We ran PBEsol+DMFT on tetragonal Mn4HgSeTe4 (space group #82) (remark: not the ground state) and found that its largest lasting moment of a d shell in the paramagnet is 4.822 μB and its largest instantaneous moment of a d shell is 4.841 μB.

We ran PBEsol+DMFT on IrRhIn2 (space group P4/mmm) and found that its largest lasting moment of a d shell in the paramagnet is 0.082 μB, its largest instantaneous moment of a d shell is 1.123 μB and its mass enhancement of the quasiparticles is 1.080.

We ran PBEsol+DMFT on monoclinic HfZr2Ti3Al6 (space group #12) and found that its largest lasting moment of a d shell in the paramagnet is 0.317 μB, its largest instantaneous moment of a d shell is 1.649 μB and its mass enhancement of the quasiparticles is 1.201.

When LiNbO3-type ZnTiO3 (biaxially strained by +3% in the (0001) plane, cell otherwise fixed) is calculated with PBEsol+DMFT, the largest lasting moment of a d shell in the paramagnet is 0.032 μB and the largest instantaneous moment of a d shell is 1.166 μB.

When osbornite (TiN) is calculated with PBEsol+DMFT, the largest lasting moment of a d shell in the paramagnet is 0.090 μB, the largest instantaneous moment of a d shell is 1.426 μB and the mass enhancement of the quasiparticles is 1.186.

We ran PBEsol+DMFT on VB2 (space group R-3m) (on the lattice of WB2) and found that its largest lasting moment of a d shell in the paramagnet is 0.099 μB, its largest instantaneous moment of a d shell is 1.793 μB and its mass enhancement of the quasiparticles is 1.216.

We ran PBEsol+DMFT on trigonal PtTiTe3S (space group #156) (at the lattice parameters of PtPdTe3S) and found that its largest lasting moment of a d shell in the paramagnet is 0.441 μB, its largest instantaneous moment of a d shell is 1.515 μB and its mass enhancement of the quasiparticles is 1.376.

We ran PBEsol+DMFT on rhombohedral La2Ru3Pt (space group #166) and found that its largest lasting moment of a d shell in the paramagnet is 0.170 μB, its largest instantaneous moment of a d shell is 1.562 μB and its mass enhancement of the quasiparticles is 1.223.

When cubic SrFeO3 is calculated with PBEsol+DMFT, the largest lasting moment of a d shell in the paramagnet is 3.704 μB and the largest instantaneous moment of a d shell is 3.871 μB.

We ran PBEsol+DMFT on orthorhombic Sr2Fe2MnCoSi4 (space group #21) and found that its largest lasting moment of a d shell in the paramagnet is 1.425 μB, its largest instantaneous moment of a d shell is 2.341 μB and its mass enhancement of the quasiparticles is 2.031.

We ran PBEsol+DMFT on TiZr4 (space group R-3m) and found that its largest lasting moment of a d shell in the paramagnet is 0.507 μB, its largest instantaneous moment of a d shell is 1.709 μB and its mass enhancement of the quasiparticles is 1.129.

When tetragonal TaW2Ru2 (space group #139) is calculated with PBEsol+DMFT, the largest lasting moment of a d shell in the paramagnet is 0.196 μB, the largest instantaneous moment of a d shell is 1.563 μB and the mass enhancement of the quasiparticles is 1.153.

We ran PBEsol+DMFT on rhombohedral YCrF6 (space group #148) (biaxially strained by -1.5% in the (0001) plane) and found that its largest lasting moment of a d shell in the paramagnet is 2.931 μB and its largest instantaneous moment of a d shell is 3.014 μB.

When orthorhombic BaMn2Pb2 (space group #69) is calculated with PBEsol+DMFT, the largest lasting moment of a d shell in the paramagnet is 3.701 μB and the largest instantaneous moment of a d shell is 3.802 μB.

When CoPt8 (space group I4/mmm) (at 5 GPa) is calculated with PBEsol+DMFT, the largest lasting moment of a d shell in the paramagnet is 1.772 μB and the largest instantaneous moment of a d shell is 1.993 μB.

We ran PBEsol+DMFT on Rb2MnCl4 (space group I4/mmm) and found that its largest lasting moment of a d shell in the paramagnet is 4.862 μB and its largest instantaneous moment of a d shell is 4.875 μB.